First-principles data

## α-cristobalite SiO2(101) surface with 4.9 single silanol groups per nm², band of the rock of CH2 bonded to C and Zn (mixed with the rock of CH3 bonded to C; one mode per cell) at the reacting site after the step Hf-O-H* + ZnEt2 → Hf-O-ZnEt* + C2H6 (earlier: HfCl4 binds at O-H and loses Cl as HCl, then H2O replaces the grafted group's Cl with OH, releasing HCl (three times)), 1.6 nm² cell
GGA-PBEsol results
remark: not checked against measurements; another conformer than in r2SCAN+rVV10; the product may have lower forms; rough, from few k-points
per-cell infrared absorption intensity summed over x and y in the surface plane: 27 km/mol